compound & symmetry & case & measured & functional & result \\
\hline
RbSn$_2$Cl$_5$ & I4/mcm, tetragonal & - & - & HSEsol & volume 28.3 Å³ per atom \\
Zr5Sb3 & P63/mcm & - & - & r2SCAN & largest atomic moment 0.21 μB; magnetisation 0.08 T; size of the spin polarisation at Fermi level 21 %; lead of parallel spins over the best other order 1 meV per magnetic atom \\
CoNi$_{14}$In$_7$ & Amm2, orthorhombic & temperature: 800 & - & PET-OMat & difference between the largest and the smallest expansion along the cell's axes, from 300 K to 800 K, in dynamics under a universal potential 3.1 10⁻⁶/K \\
(N3S4)(NO3) & Fmm2 & - & - & r2SCAN+D4 & formation energy 0.21 eV per atom \\
YbBiO$_4$ & P2/c, monoclinic & - & - & r2SCAN & formation energy -2.02 eV per atom \\
Mn$_7$Fe$_2$Sb$_8$ & P3m1, trigonal & - & - & r2SCAN & largest atomic moment 3.92 μB; magnetisation 1.05 T; size of the spin polarisation at Fermi level 18 %; lead of parallel spins over the best other order 14 meV per magnetic atom \\
low-cristobalite aluminum phosphate & - & - & AlPO4 (phase not stated): optical gap = 8.1 eV & DD-r2SCANH & calculated band gap 10.58 eV \\
Cs2GeF6 & Fm-3m & - & - & r2SCAN & bulk modulus 19 GPa \\